First-principles data

amorphous InGaZnO4 of low density (5.53 g/cm³), O atom (bonded to 2 In and 2 Ga; 2.81 Å from the defect) at an O vacancy holding two H (charge 0; as two H on metals; the missing O was bonded to 3 In and 1 Ga; nearest metals Ga at 1.9 Å, In at 2.3 Å, In at 2.4 Å, In at 2.8 Å and In at 3.6 Å); r2SCAN (remark: such values missed their lab check; a learned potential made the glass; includes a lasting rearrangement of the glass); ¹⁷O quadrupole coupling constant (C_Q) 3.50 MHz; quadrupolar asymmetry 0.79